{"formula": "Si0.5Ge0.5(100)-(2×1) with one H on each dimer atom versus amorphous SiO2 with 4.1 OH per nm²", "case": "initial uptake of (tert-butyl)phosphine with no inhibitor, p_precursor = 10 Pa", "xc": "transition-state theory on rev-vdW-DF2//r²SCAN+rVV10 (no better than guessing on published processes)", "remark": "this method missed its lab check on sticking probabilities; first steps on ideal surfaces, not a film's selectivity; one patch of a glass that a learned potential made; the limits are for a further step that takes 1 s or no time; the slab has a lower form; this approach missed its lab check on selectivity; uptake on SiO2 may be too low", "lower-bound Δlog₁₀(uptake rate) at 400 °C (H-terminated SiGe minus SiO2)": 3.1, "lower-bound Δlog₁₀(uptake rate) at 500 °C (H-terminated SiGe minus SiO2)": 2.9, "lower-bound Δlog₁₀(uptake rate) at 600 °C (H-terminated SiGe minus SiO2)": 2.7, "log10 uptake rate ratio (H-terminated SiGe over SiO2, 400 °C, upper bound)": 11.4, "log10 uptake rate ratio (H-terminated SiGe over SiO2, 500 °C, upper bound)": 10.1, "log10 uptake rate ratio (H-terminated SiGe over SiO2, 600 °C, upper bound)": 9.1}